Simulation summary

Calculations on the reaction Ga(SCH3)3* → Ga vacancy + Ga(SCH3)3(g) at a top Ga atom (originally bonded to 5 F) on fivefold-coordinated site on GaF3(01-12) (2.01 nm² cell) with rev-vdW-DF2//r²SCAN+rVV10 (remark: not checked against measurements; a state may be metastable) yield an energy change on desorption of the etch product of 3.29 eV.
With rev-vdW-DF2//r²SCAN+rVV10, we obtain for the reaction Zr(dmae)3* + F* → Zr vacancy + ZrF(dmae)3(g) (dmae = 2-dimethylaminoethoxide) at a top Zr atom (originally bonded to 6 F) on β-ZrF4(100) slab (1.54 nm² cell) (remark: not checked against measurements; a state may be metastable) an energy change on desorption of the etch product of 3.10 eV.